Simulation summary

When Cs2KInI4 (space group P2/m) is calculated with PET-OMat-S+D3(BJ) (machine-learned potential), the bulk modulus K is 11 GPa. When ScLiGa2 (space group R-3m) is calculated with PBEsol, the Debye temperature derived from elastic moduli is 383.8 K. We ran PBEsol on In3Al2PSb4 (space group R3m) (+1% biaxial strain in the (0001) plane) (remark: without LO-TO splitting) and found that its highest phonon wavenumber at q = 0 (without LO–TO splitting) is 408 cm^-1. When CsPdO6Br (space group P312) is calculated with PBEsol, the CBM effective mass is 1.51 mₑ. We ran r²SCAN on orthorhombic TiTaWMo (space group Cmm2) and found that its volume per atom is 16.3 Å³/atom. We ran MACE-MPA-0 (machine-learned potential) on hexagonal Ti₂SnN (space group P6₃/mmc) and found that its polycrystalline shear modulus in the Voigt-Reuss-Hill approximation is 87.24 GPa, its isotropic Young's modulus in the Voigt–Reuss–Hill (VRH) scheme is 214.8 GPa, its elastic constant C11 is 242.2 GPa, its elastic constant C12 is 70.45 GPa, its elastic constant C13 is 78.12 GPa and its elastic constant C33 is 264.1 GPa. We ran r²SCAN on orthorhombic Ga₃AlAs₂Sb₂ (space group Pmm2) and found that its minimum optical phonon frequency ω_min at the Γ point (imaginary modes negative) is 54.91 cm^-1. We ran BEEF-vdW on cubic MgNi₃Sc₄ (space group Im3̄m) and found that its longitudinal acoustic velocity (polycrystalline average) is 5.636 km/s, its polycrystalline transverse sound velocity is 3.147 km/s and its Debye temperature derived from elastic moduli is 402.9 K. We ran CHGNet 0.3.0 (machine-learned potential) on HfSi5C6 (space group R3) (+3% biaxial strain in the (0001) plane, other dimensions held) and found that its strain energy per atom is 24.58 meV per atom and its avg. in-plane stress (+ = tension) is 11.37 GPa. We ran MACE-MPA-0 (machine-learned potential) on triclinic KHgBiBr₃Cl₃ (space group P1) and found that its bulk modulus K is 7 GPa. When Cd2TiO4 (space group C2/m) is calculated with PBEsol, the theoretical minimum direct energy gap is 1.877 eV. We ran r²SCAN on hexagonal BaPdO₃ (space group P6₃mc) (+1.2% strain applied along the [112̄0] axis) (remark: without LO-TO splitting) and found that its highest phonon wavenumber at q = 0 (without LO–TO splitting) is 604 cm^-1.